First-principles data

amorphous In-Ga-Zn oxide (In:Ga:Zn = 5:1:3), O atom (bonded to 2 In, 1 Ga and 1 Zn; 3.92 Å from the defect) at interstitial H (charge -1; as a hydroxyl; nearest metals In at 2.5 Å, In at 2.6 Å, In at 2.6 Å, In at 2.7 Å and Zn at 3.4 Å) by HSE06 on r2SCAN geometries (remark: such values missed their lab check; a learned potential made the glass; it may ionize in a larger cell; metals trap two of the electrons, and in HSE06 such forms are almost never as stable as charge +1; includes a lasting rearrangement of the glass; the sign means little, as η is near 1) => C_Q(¹⁷O) 1.33 MHz
In-Ga-Zn oxide (amorphous, 2:1:2 metal atomic ratio), O atom (bonded to 2 In and 2 Zn; 3.28 Å from the defect) at interstitial H (charge -1; as H on metal; nearest metals Ga at 1.7 Å, In at 1.9 Å, In at 3.0 Å, Ga at 3.0 Å and In at 3.2 Å) by HSE06 on r2SCAN geometries (remark: such values missed their lab check; a learned potential made the glass; usually not the lowest form at this charge) => C_Q(¹⁷O) -1.97 MHz
amorphous InGaZnO4, O atom (bonded to 4 Zn; 3.21 Å from the defect) at an O vacancy (charge +2; the missing O was bonded to 2 Ga and 1 Zn; nearest metals Ga at 1.6 Å, Zn at 1.9 Å, Zn at 2.5 Å, Ga at 2.8 Å and Zn at 3.1 Å) by HSE06 on r2SCAN geometries (remark: such values missed their lab check; a learned potential made the glass; includes a lasting rearrangement of the glass) => C_Q(¹⁷O) -1.74 MHz
amorphous In-Zn oxide (In:Zn = 2:1), O atom (bonded to 3 In and 1 Zn; to 4 In without the defect; 3.62 Å from the defect) at interstitial H (charge +1; as a hydroxyl; nearest metals Zn at 2.4 Å, In at 2.7 Å, In at 2.7 Å, Zn at 2.8 Å and In at 2.9 Å) by HSE06 on r2SCAN geometries (remark: such values missed their lab check; a learned potential made the glass; includes a lasting rearrangement of the glass) => C_Q(¹⁷O) -1.24 MHz
In-Ga-Zn oxide (amorphous, 3:1:2 metal atomic ratio), O atom (bonded to 3 In and 1 Zn at 2.09 to 2.29 Å), defect-free, quenched sample 2 by HSE06 on r2SCAN geometries (remark: such values missed their lab check; a learned potential made the glass) => C_Q(¹⁷O) 4.31 MHz
In-Ga-Zn oxide (amorphous, 3:2:1 metal atomic ratio), O atom (bonded to 3 In and 2 Zn at 2.00 to 2.45 Å), defect-free, quenched sample 2 by r2SCAN (remark: such values missed their lab check; a learned potential made the glass) => C_Q(¹⁷O) 1.07 MHz, quadrupolar asymmetry parameter η_Q 0.89
amorphous gallium zinc oxide with an atomic Ga:Zn ratio of 5:1, O atom (bonded to 2 Ga; 2.74 Å from the defect) at interstitial H (charge -1; as H on metal; nearest metals Ga at 1.6 Å, Ga at 2.5 Å, Ga at 2.8 Å, Ga at 3.0 Å and Ga at 3.3 Å) by LAK on r2SCAN geometries (remark: such values missed their lab check; a learned potential made the glass; usually not the lowest form at this charge; the sign means little, as η is near 1) => C_Q(¹⁷O) -4.94 MHz
amorphous indium gallium oxide with an atomic In:Ga ratio of 3:1, O atom (bonded to 2 In and 1 Ga; to 3 In and 1 Ga without the defect; 2.48 Å from the defect) at an O vacancy (charge +2; the missing O was bonded to 3 In and 1 Ga; nearest metals In at 2.4 Å, In at 2.4 Å, In at 2.7 Å, Ga at 3.0 Å and Ga at 3.5 Å) by r2SCAN (remark: such values missed their lab check; a learned potential made the glass; includes a lasting rearrangement of the glass; the sign means little, as η is near 1) => C_Q(¹⁷O) 4.60 MHz, quadrupolar asymmetry parameter η_Q 0.93